First-principles data

Calculations on Ba13Nb14O42 (P-1) with r2SCAN meta-GGA yield a volume of 13.8 Å³/atom.

Calculations on Mg3HgS2Cl4 (C2/m) with r2SCAN meta-GGA yield a volume of 25.6 Å³/atom.